DFT results

r²SCAN run on amorphous In-Ga-Zn oxide (In:Ga:Zn = 10:1:1), O atom (bonded to 3 In; to 4 In without the defect; 3.90 Å from the defect) at an O vacancy holding one H (charge -1; as H on metal; the missing O was bonded to 2 In and 1 Ga; nearest metals Ga at 2.0 Å, In at 2.7 Å, In at 3.0 Å, In at 3.1 Å and In at 3.4 Å) (remark: such values missed their lab check; a learned potential made the glass; it may ionize in a larger cell; metals trap two of the electrons, and in HSE06 such forms are almost never as stable as charge +1; includes a lasting rearrangement of the glass) finished: oxygen-17 quadrupolar coupling C_Q = 6.29 MHz, asymmetry parameter η of the electric field gradient tensor = 0.63